Formula; Symmetry; System; Functional; Remark; Result
HfWSi; Ima2; -; PBEsol; -; "lowest optical phonon at the zone centre (negative if imaginary) 108.6 cm⁻¹; electron-phonon coupling constant λ 0.282; electrons' mean free path at 300 K 5.867 nm"
Co4Al3Ge; P4/mmm; -1% biaxial strain in the (001) plane; optB86b-vdW; -; "density of states within about 0.2 eV of the Fermi level 0.500 states/eV per atom; spin polarisation near the Fermi level 24.53 %; largest spin moment on one atom 0.532 μB"
NiCu3In2; P-3m1; -1.2% biaxial strain parallel to (10-10); PBEsol+DMFT; -; "largest lasting moment of a d shell in the paramagnet 0.054 μB; largest instantaneous moment of a d shell 0.941 μB; mass enhancement of the quasiparticles 1.141"
ScGaAl; P-6m2; -; PBEsol; -; "resistivity times mean free path, ρλ (mean over directions) 15.30 10⁻¹⁶ Ω m²; resistivity times mean free path, ρλ (in the basal plane) 21.07 10⁻¹⁶ Ω m²; resistivity times mean free path, ρλ (along c) 9.884 10⁻¹⁶ Ω m²; Poisson's ratio (Hill average) 0.204; longitudinal speed of sound in a polycrystal 6.323 km/s; transverse speed of sound in a polycrystal 3.856 km/s"
Tl2Na2TiTe4; C222; -; PBEsol+DMFT; -; "largest lasting moment of a d shell in the paramagnet 0.000 μB; largest instantaneous moment of a d shell 1.540 μB"
Nb2Ru; P-3m1; at 2 GPa; LDA; -; computed band gap 0.00 eV
Y2HfTiN2O4; C2; -; r2SCAN; -; "hole mass (harmonic mean over directions) 1.178 m_e; highest zone-centre vibration of the computed cell 874.6 cm⁻¹"
Hf4AgGaN2; P-6m2; -; r2SCAN; -; volume 15.7 Å³/atom
MgBi2Te4; R-3m; strained +2.4% in shear between [0001] and [1-100]; SevenNet-l3i5+D3(BJ) (machine-learned potential); without LO-TO splitting; highest zone-center phonon frequency 189 cm-1
Nb5Ru; P4/mmm; -; SevenNet-l3i5 (machine-learned potential); without LO-TO splitting; highest zone-center phonon frequency 206 cm-1
MnRuNiAl; F-43m; uniaxial strain ε = +1.5% along [001]; SevenNet-0 (machine-learned potential); -; volume 12.8 Å³/atom
CoPt5; P-62m; -; r2SCAN; doubtful: the result may have an error that comes from the set-up or the analysis; lowest optical phonon at the zone centre (negative if imaginary) -139.6 cm⁻¹
TiNb6Ga; Amm2; -; optB88-vdW; -; formation energy -0.08 eV/atom
beta-ZrSi; Cmcm; -; WC; doubtful; mean Fermi velocity 4.723 10⁵ m/s
KNaBa2Br6; R3; -; r2SCAN+D3(BJ); doubtful: it includes the strain energy of another functional's geometry; formation energy -2.40 eV/atom
SrSi2; R-3m; -; PBEsol; doubtful; Drude plasma energy (along c) 2.386 eV
Y6InSnC2; Fm-3m; constrained to the Y6SnGeC2 lattice; r2SCAN; -; "mean distance to the nearest neighbour 2.626 Å; mean distance from the In site to its 12 nearest neighbours 3.430 Å"
I2Br; C2; +3% uniaxial strain along [010]; r2SCAN+D3(BJ); -; lowest optical phonon at the zone centre (negative if imaginary) 28.44 cm⁻¹
ZnZr3Ti2; P4/mmm; -; PET-OMat-S (machine-learned potential); -; lowest optical phonon at the zone centre (negative if imaginary) 78.91 cm⁻¹
Cd2Be4SOTe4; C2; -; mBJ; -; mean electron effective mass 0.30 m_e
YTiPtPd; F-43m; -; optB86b-vdW; -; "density of states within about 0.2 eV of the Fermi level 1.163 states/eV per atom; mean Fermi velocity 3.102 10⁵ m/s"
Pd5Ag3; Cmmm; +0.8% uniaxial strain along [010]; r2SCAN; -; "longest distance from Ag to its first shell of neighbours 2.853 Å; mean transverse strain -0.323 %"
TaInS2; P-6m2; uniaxial strain ε = +1.2% along [0001]; WC; -; "density of states within about 0.2 eV of the Fermi level 0.338 states/eV per atom; mean Fermi velocity 5.123 10⁵ m/s; energy relative to the unstrained cell 1.397 meV/atom; uniaxial stress, positive in tension 1.477 GPa"
In3AlSbAs3; Pmm2; -; HSE12+SOC; -; computed band gap 0.81 eV